Simulation summary

Calculations on a (10-10)-oriented surface of CoPt2Cu in R-3m (7.8 Å film) with PBEsol yield a net moment of 0.63 μB/atom.
Calculations on Hg substituting for Cd in Rb2CaCdF6 in Fm-3m (1 in 4) with r2SCAN yield a substitution energy of 2.82 eV.
Calculations on a sheet of Zr4Se3Te5 in Pm (2 layers) with rev-vdW-DF2 yield a work function of 5.10 eV.
Calculations on a neutral H vacancy in CsH in P63/mmc (36-atom cell) with LDA (remark: doubtful: the moment doesn't fit the electron count, so bands are partly filled on this k-mesh) yield a net spin moment of the cell of 0.867 μB and a largest spin moment on one atom of 0.090 μB.
Calculations on a (100)-oriented surface of Ba3Pd7In2 in C2/m (14.0 Å film) with r2SCAN yield a mean distance to the nearest neighbour of 2.842 Å, a distance between the film's outermost nuclei of 13.19 Å and a shortest distance between two atoms of 2.665 Å.
Calculations on a (100)-oriented surface of Au2Ag2SnBi in I4mm (6.2 Å film) with HSE06 (remark: doubtful: it includes the strain energy of another functional's geometry) yield a surface energy of 0.63 J/m2.
Calculations on a Hf-on-Ti substitution in beta-dialuminium titanium pentaoxide in Cmcm (1 in 6) with r2SCAN+rVV10 yield a substitution energy of -0.65 eV.
Calculations on a (010)-oriented surface of GaAl3P2Sb2 in Cm (4.1 Å film) with HSE06 yield a calculated smallest direct gap of 2.521 eV.
Calculations on a (100)-oriented surface of Ni4CuSn in C2/m (11.5 Å film) with vdW-DF (remark: doubtful: it includes the strain energy of another functional's geometry) yield a surface energy of 2.16 J/m2.
Calculations on BaAl2Sn2 in I4/mmm with PBEsol (remark: without LO-TO splitting) yield a top optical phonon of 236 cm-1.
With rSCAN, we obtain for the neutral Sn vacancy in SnGe3 in Cmcm (32-atom cell) a density of states within about 0.4 eV of the Fermi level of 0.154 states/eV per atom.
With r2SCAN, we obtain for Al substituting for In in AgInSe2 in R-3m (1 in 7) a lattice constant a of 3.932 Å, a lattice constant c of 19.93 Å, a mean distance from the doped site to its 6 nearest neighbours of 2.617 Å and a change in volume per atom of -1.458 %.